{"compound": "monoclinic Br₂Cl₂H₂LiRb", "space_group": "No. 5", "system": "ordered, space group C2, 22% unlike pairs", "method": "vdW-DF-C09", "remark": "doubtful: it includes the strain energy of another functional's geometry", "energy per atom referenced to the C2-ordered phase with 67% unlike pairs [meV per atom]": -10.04}
{"compound": "triclinic As₂GeMg₂P₂Si", "space_group": "No. 1", "system": "ordered, space group P1, 58% unlike pairs", "method": "optB86b-vdW", "remark": "doubtful: it includes the strain energy of another functional's geometry", "energy per atom referenced to the C2-ordered phase with 67% unlike pairs [meV per atom]": -0.476}